Calculated properties

Within PBEsol on r²SCAN+rVV10 geometries, a free-standing (010) film of 6 cation layers cut from polar orthorhombic (Pca21) Hf0.5Zr0.5O2 (polar axis c, Hf and Zr in alternate planes, 2×1 cell, bare, doped with 2 N for O and 1 O vacancy per 53 Å² cell, dopants in the second cation layer) (remark: the same calculation in r2SCAN+rVV10 missed its lab check; the doped film is only metastable with the dopants in the middle; includes a rearrangement of a face with the dopants in the middle) is found to have a segregation energy from the film's middle (negative if favorable) of -0.109 eV per N.

Within LDA on r²SCAN+rVV10 geometries, a free-standing (010) film of 6 cation layers cut from polar orthorhombic (Pca21) ZrO2 (polar axis c, 2×1 cell, bare, doped with 2 N for O and 1 O vacancy per 54 Å² cell, dopants in the second cation layer) (remark: the same calculation in r2SCAN+rVV10 missed its lab check; the doped film is only metastable; includes a rearrangement of a face with the dopants in the middle) is found to have a segregation energy from the film's middle (negative if favorable) of -0.071 eV per N.

Within PBEsol on r²SCAN+rVV10 geometries, a free-standing (001) film of 6 cation layers cut from antipolar orthorhombic (Pbca) HfO2 (indexed on a 10.0 × 5.2 × 5.0 Å cell, bare, doped with 2 N for O and 1 O vacancy per 52 Å² cell, dopants in the outermost cation layer) (remark: the same calculation in r2SCAN+rVV10 missed its lab check; includes a rearrangement of a face with the dopants in the middle) is found to have a segregation energy from the film's middle (negative if favorable) of -1.070 eV per N.

a free-standing (10-10) film of 6 cation layers cut from wurtzite (P63mc) ZnO (2×1 cell, bare, doped with 2 N for O and 1 O vacancy per 34 Å² cell, dopants in the outermost cation layer) was studied in one-shot HSE06 on r²SCAN+rVV10 orbitals and geometries (remark: the same calculation in r2SCAN+rVV10 missed its lab check; unsure, as the film's gap is nearly or fully closed in r2SCAN+rVV10 with the dopants in the middle), where its segregation energy from the film's middle (negative if favorable) equals -0.789 eV per N.